Computed values

At the PBEsol level, KMgSb in P4/nmm shows a mean surface energy of the equilibrium shape of 0.28 J/m², a share of the equilibrium shape on its main form of face of 54 %, a flatness of the equilibrium shape of 3.18, an elongation of the equilibrium shape of 1, a sphericity of the equilibrium shape of 0.75 and a formation energy of a 5 nm particle of -0.512 eV per atom.

According to r2SCAN, SrY in P-3m1 has a mean surface energy of the equilibrium shape of 0.53 J/m², a share of the equilibrium shape on its main form of face of 33 %, a flatness of the equilibrium shape of 1, an elongation of the equilibrium shape of 1.03, a sphericity of the equilibrium shape of 0.94 and a formation energy of a 5 nm particle of 0.307 eV per atom.

At the r2SCAN level, Ir2Mn in Cmmm shows a mean surface energy of the equilibrium shape of 2.44 J/m², a flatness of the equilibrium shape of 1.03, an elongation of the equilibrium shape of 1, a sphericity of the equilibrium shape of 0.93 and a formation energy of a 5 nm particle of -0.030 eV per atom.

At the r2SCAN level, C5Nb4Ta2 in C2/m shows a mean surface energy of the equilibrium shape of 1.99 J/m², a share of the equilibrium shape on its main form of face of 67 %, a flatness of the equilibrium shape of 1.003, an elongation of the equilibrium shape of 1.04, a sphericity of the equilibrium shape of 0.81 and a formation energy of a 5 nm particle of -0.493 eV per atom.

According to r2SCAN, OTi2Zr in Cmmm has a mean surface energy of the equilibrium shape of 2.13 J/m², a share of the equilibrium shape on its main form of face of 22 %, a flatness of the equilibrium shape of 1.01, an elongation of the equilibrium shape of 1.06, a sphericity of the equilibrium shape of 0.95 and a formation energy of a 5 nm particle of -1.310 eV per atom.

At the PBEsol level, As7BiIn8 in F-43m shows a mean surface energy of the equilibrium shape of 0.49 J/m², a flatness of the equilibrium shape of 1, an elongation of the equilibrium shape of 1, a sphericity of the equilibrium shape of 0.93 and a formation energy of a 5 nm particle of -0.029 eV per atom.

According to r2SCAN, NiPRh in P4/nmm has a mean surface energy of the equilibrium shape of 1.75 J/m², a share of the equilibrium shape on its main form of face of 43 %, a flatness of the equilibrium shape of 1, an elongation of the equilibrium shape of 1.25, a sphericity of the equilibrium shape of 0.95 and a formation energy of a 5 nm particle of -0.545 eV per atom.

At the r2SCAN level, BiSbZn in C2/m shows a mean surface energy of the equilibrium shape of 0.13 J/m², a share of the equilibrium shape on its main form of face of 53 %, a flatness of the equilibrium shape of 1.862, an elongation of the equilibrium shape of 1.2 and a formation energy of a 5 nm particle of 0.191 eV per atom.

According to r2SCAN, Ti4GaN2 in P63/mmc has a mean surface energy of the equilibrium shape of 2.155 J/m², an elongation of the equilibrium shape of 1.35, a sphericity of the equilibrium shape of 0.90 and a formation energy of a 5 nm particle of -1.141 eV per atom.

At the r2SCAN level, La2Rh4P3 in P-62m shows a mean surface energy of the equilibrium shape of 1.08 J/m², a share of the equilibrium shape on its main form of face of 41 %, a flatness of the equilibrium shape of 1, an elongation of the equilibrium shape of 1.17, a sphericity of the equilibrium shape of 0.95 and a formation energy of a 5 nm particle of -1.020 eV per atom.

According to r2SCAN+rVV10, LaSc2Te4 in Pnma has a mean surface energy of the equilibrium shape of 0.71 J/m², a share of the equilibrium shape on its main form of face of 27 %, a flatness of the equilibrium shape of 1.067, an elongation of the equilibrium shape of 1.17, a sphericity of the equilibrium shape of 0.95 and a formation energy of a 5 nm particle of -1.425 eV per atom.

At the PBEsol level, CuTh2 in I4/mcm shows a mean surface energy of the equilibrium shape of 1.367 J/m², a flatness of the equilibrium shape of 1, an elongation of the equilibrium shape of 1, a sphericity of the equilibrium shape of 0.96 and a formation energy of a 5 nm particle of 0.182 eV per atom.